Simulation summary

[r2SCAN+rVV10] hydrogenated amorphous silicon carbide (a-SiC:H, 42 at.% H, Si40C44H60 cell), reaction Si-Si + HBr → Si-Br + H-Si of one molecule with one Si-Si bond, at one 2.31 Å bond picked as typical, with the attacked Si bonded to 1 H, 2 C and 1 Si, and the leaving Si to 2 C and 2 Si at angles of 103°, 113° and 114° to the bond, before the molecule comes (remark: the glass is a bond-switching model): net charge on the attacked Si by Bader partitioning = 2.11 e, net Bader charge on the departing Si = 1.54 e
[HSE06 ΔSCF on r2SCAN+rVV10 geometries] aminated (001) surface of monoclinic HfO2 with 3.8 bridging NH2 and 3.8 bridging OH groups per nm², C atom (bonded to 3 H and C; C-C 1.48 Å) of intact adsorbed acetylacetone (enol), coverage 0.95 per nm² (remark: not checked against measurements; the surface is metastable, as it has a lower form; at best metastable, as a reacted form is lower): C 1s XPS chemical shift vs. C bonded to 3 H and one C (1.49 Å bond to its heavy neighbor) in gaseous acetylacetone = -0.15 eV
[CCSD(T)//ωB97X-D3(BJ)] gas-phase conversion of Ti(OH)Br3 to Ti(OH)2Br2 via protonolysis by H2O with release of HBr (remark: the same calculation in ωB97M-V missed its lab check on activation energies; its basis overbinds saddles with such heavy atoms, so the barrier is probably too low): enthalpy of the singlet transition state relative to the separated reactants at 298 K = 38.8 kJ mol⁻¹
[r2SCAN+rVV10//rev-vdW-DF2] solid C3H6AsN (SMILES C[As](C)C#N), molecular crystal, space group P-1, 2 formula units per primitive cell (remark: the same calculation in rev-vdW-DF2 missed its lab check on differences between like compounds): E_sub (no ZPE or thermal corrections) = 75.6 kJ mol⁻¹, heat of sublimation at 298 K = 70.5 kJ mol⁻¹
[PBEsol on HSE06 geometries] Si, nearest-neighbor Se_Si–Sb_Si pair, charge 0, spin 1/2, about C3v symmetry, nucleus: Si with 4 Si at 2.34 to 2.36 Å, 5.79 Å from the atom with the most spin, mean of 3 alike (remark: probably depends on the cell's size): net unpaired spin inside the atomic Voronoi polyhedron = 0.006 electrons
[DFT-r2SCAN] alpha-Al2O3 in R-3c, Ta on Al's site, net spin 3 μB at charge -1 and 2 μB at charge -2 (remark: one vibration describes it poorly; such values missed their lab check): S (q = -1, from the q = -2 geometry) = 48, effective harmonic phonon energy of the q = -1 potential energy curve in the -1/-2 configuration coordinate diagram = 44 meV, effective harmonic phonon energy of the q = -2 potential energy curve in the -1/-2 configuration coordinate diagram = 49 meV, PL band width W(0 K) for hole capture by the -2 state = 0.59 eV
[optB88-vdW//rev-vdW-DF2] elementary step SiHCl3* → SiHCl2* + Cl* on the F-precovered (10.1 per nm²) Si-terminated RhSi(011) surface of MnP type, axes b < a < c, 1.58 nm² cell (remark: the same calculation in rev-vdW-DF2 missed its lab check on clean surfaces' barriers; the layer has a lower arrangement that the search missed; the surface itself rearranges; counts from the reactant's rearranged layer; the top may be too high, as its layer is in a higher form than the reactant's; may include a further rebuilding of the surface): energy of the activated complex relative to the reactant in the gas phase = 1.38 eV
[DD-PBE0 on HSE06 geometries] ordered Hf0.5Zr0.5O2 in Pc, no. 7, nearest-neighbor C_O–Al_Hf pair, polar orthorhombic phase, Hf and Zr in alternate (001) planes, charge 0, spin 1/2, on the O site with 2 Hf and 1 Zr at a mean 2.11 Å, about C1 symmetry, nucleus: O with 1 C at 1.47 Å, 1 Hf at 2.11 Å and 2 Zr at 2.25 to 2.78 Å, 1.47 Å from the atom with the most spin: isotropic hyperfine interaction with the oxygen-17 nucleus = -5.05 MHz, electron–nuclear dipolar coupling constant T for ¹⁷O (A∥ = A_iso + 2T) = -10.9 MHz, ¹⁷O quadrupolar coupling constant CQ = -7.20 MHz, net unpaired spin inside the atomic Voronoi polyhedron = 0.065 electrons
[DD-PBE0 on HSE06 geometries] rutile GeO2 in P4_2/mnm, no. 136, nearest-neighbor Ga_Ge–Ga_Ge pair, charge 0, spin 1, about Cs symmetry, nucleus: Ga with 6 O at 1.89 to 2.06 Å, part of the defect, 2.06 Å from the atom with the most spin (remark: the isotropic part lacks core polarization): isotropic hf interaction constant a of ⁶⁹Ga = -18.9 MHz, axial hyperfine coupling constant b of ⁶⁹Ga (with A∥ = a + 2b) = 0.18 MHz
[LAK on r2SCAN geometries] non-crystalline In-Zn oxide of metal composition In:Zn = 1:3, Zn atom (bonded to 4 O; 3.93 Å from the defect) at two interstitial H from a split H2 (charge 0; as one H on metal and a hydroxyl; the metals nearest to either H are Zn at 1.6 Å, Zn at 1.7 Å, Zn at 2.5 Å, Zn at 2.5 Å and In at 2.7 Å) (remark: such values missed their lab check; a learned potential made the glass; includes a lasting rearrangement of the glass): zinc-67 quadrupolar coupling C_Q = -16.0 MHz
[DFT-r2SCAN] amorphous In-Ga oxide (In:Ga = 1:2), O atom (bonded to 3 Ga; 3.11 Å from the defect) at an O vacancy (charge +2; the missing O was bonded to 3 Ga; nearest metals Ga at 2.2 Å, Ga at 2.6 Å, Ga at 2.6 Å, Ga at 3.1 Å and Ga at 3.2 Å) (remark: such values missed their lab check; a learned potential made the glass; includes a lasting rearrangement of the glass; the sign means little, as η is near 1): ¹⁷O quadrupolar coupling constant C_Q = 5.49 MHz, quadrupolar asymmetry parameter ηQ = 0.97
[BEEF-vdW on rev-vdW-DF2 geometries] 4H-SiC(0001), with one OH on each top Si atom, ordered monolayer of the aminosilane C10H17NSi (O-H* + R-SiMe2(NMe2) → O-SiMe2R* + HNMe2, R = phenyl), 2.04 molecules per nm², 1 per cell (remark: this kind of calculation missed its lab check; on the hexagonally stacked one of this polytype's two terraces; such changes were mostly too negative; the uncoated slab has two close forms, which differ in work function; the reference surface relaxed to a lower form): surface-dipole contribution to the work function change on coating (vacuum-level step, no band bending) = -0.35 eV
[rev-vdW-DF2] pristine Mo(110) slab, band of the umbrella of CH3 bonded to Mo and Si (mixed with the antisymmetric deformation of CH3 bonded to Mo and Si; 3 modes per cell) at the reacting site before the step Cl* + SiMe3* → SiMe3Cl (earlier: SiMe3Cl dissociates at its bond to Cl), 1.1 nm² cell (remark: such values missed their lab check in r2SCAN+rVV10): ω_harm (intensity-weighted mean) = 1298 cm⁻¹
[HISS + transition-state theory with a kT/h prefactor] As–As bonded As dangling bond with two further Ga back-bonds, close to the Al2O3-on-As-terminated GaAs(001) interface, 1.6 Å into the GaAs from interface 2, the lower As-terminated (001) face of GaAs against Al2O3, total charge 0, reaction: As-H + H′2 → As-H′ + HH′ (remark: one path at one site in one model; an end point may not be fully relaxed; more than one step, with one saddle converged; the path dips below its start; not checked against measurements): decadic logarithm of the forward rate constant in 1/s, corrected for zero-point energy, at 125 °C = 1.5, decadic logarithm of the forward rate constant in 1/s, corrected for zero-point energy, at 400 °C = 6.4
[DFT-r2SCAN] MgZnO2 in Pmc21, Mn on Mg's site, an ordered alloy: QTAIM charge of the Mn atom with the defect in the +3 charge state = 1.99 e, QTAIM charge of the Mn atom with the defect in the +2 charge state = 1.89 e, QTAIM charge of the Mn atom with the defect in the +1 charge state = 1.72 e, QTAIM charge of the Mn atom with the defect in the 0 charge state = 1.42 e
[RPBE//r2SCAN+rVV10] fluorine-passivated wurtzite ZnO(10-10) with 11.9 fluorine atoms per nm², ligand transfer F* + B(NMe2)3 → NMe2* + BF(NMe2)2, which hands NMe2 to a top Zn atom (originally bonded to 4 F and 1 O), 1.34 nm² cell (remark: r2SCAN+rVV10 missed its lab check on barriers; other bonds change too; the path was followed in a higher electronic state; the product has a lower form; the surface is metastable, as it has a lower form): overall energy barrier, desorption included (largest energy rise from any state to any later state) = 2.01 eV